Simulation summary

formula, space group, case, functional, remark, mean electron mass [electron masses]
ordered Sn0.5Ge0.5O2, P21/c, under biaxial strain of +1% in the (001) plane, revPBE+D3, -, 0.16
YNbO4, Cmmm, P = 12 GPa, r2SCAN, -, 0.83
Sc2GeSiO7, Cm, -, vdW-DF-cx, -, 2.43
ordered Ga0.6Al0.4N, I-4m2, +1% axial strain in the [001] direction, PBE, -, 0.21
ordered Ba0.5Sr0.5TiO3, Imm2, -, PBE, -, 0.77
ordered Ga0.75Al0.25N, Pm, -, PBEsol, -, 0.21
ordered Ge2.5Si0.5N4, R-3m, "under uniaxial strain of -3.6% in the [1-100] direction, other dimensions fixed", LDA, -, 0.35
layered Li2MnO3, -, -, LDA, doubtful, 3.35